Calculated properties

BeNi$_2$V(11$\bar{2}$2) surface (P6$_3$/mmc), NSP calculation; PBEsol; surface energy per unit area: 2.70 J/m2
YCa$_5$Ge$_3$(131) surface (Cccm); r2SCAN; work function φ: 1.97 eV
In4AsP3 (P-43m); a learned potential, on slabs that it relaxed and DFT didn't; weighted surface energy ⟨γ⟩ from the Wulff construction (slabs optimised with an ML potential, not with DFT): 0.85 J/m2; area fraction of the dominant facet family in the Wulff shape (MLIP-relaxed slabs, no DFT relaxation): 96 %; flatness of the Wulff construction from slabs optimized with a machine-learned interatomic potential and not with DFT: 1; elongation of the Wulff polyhedron based on surface slabs relaxed by a machine-learned force field instead of DFT: 1; Wulff shape sphericity (MLIP-relaxed slabs, no DFT relaxation): 0.92
Mo$_3$Ta$_2$Zn$_2$N$_8$ (Cmcm); r2SCAN; magnetic moment: 0.00 μB per atom
Al$_2$SbAs (P$\bar{4}$m2), H interstitial defect ($\mathrm{H_{i}}$); the study of a defect (r2SCAN+rVV10, against HSE06's band edges); defect formation energy E$_f$ (E$_F$ at midgap, most favorable chemical potentials): 1.77 eV
Mg$_3$Se$_2$S (Cmc2$_1$); r2SCAN+rVV10; magnetic moment: 0.00 μB per atom
GaMgCuSe$_3$(010) surface (Cc); r2SCAN+rVV10; ionization potential (IP): 5.29 eV
Sr$_3$GeSe$_4$ (I$\bar{4}$3m); r2SCAN+rVV10; volume per atom: 28.6 Å^3/atom
MoTaSn$_{16}$Zr$_6$O$_{48}$ (P$\bar{3}$1m); r2SCAN (remark: the magnetic order is undecided); magnetic moment: 0.04 μB per atom
VCu$_3$Te$_3$Se (R3m); r2SCAN+rVV10; formation enthalpy: -0.34 eV/atom
MgIn5Nb6O24 (P-1); HSE06; calculated VBM–CBM gap: 2.09 eV
AlCsSi (P4/nmm); r2SCAN+rVV10; volume per atom: 28.0 Å^3/atom
Ir$_8$Ru$_3$Hf$_3$CsSb$_2$ (P4/mmm); r2SCAN (remark: the magnetic order is undecided); magnetic moment: 0.00 μB per atom
Sn$_2$Cs$_2$S$_3$ (C2/c); r2SCAN+rVV10; magnetic moment: 0.00 μB per atom
WYO$_4$(010) surface (Cmmm); r2SCAN+U; ionization potential (IP): 5.29 eV
AlRu$_7$Ti$_6$(21$\bar{3}$4) surface (R$\bar{3}$); r2SCAN; work function φ: 3.86 eV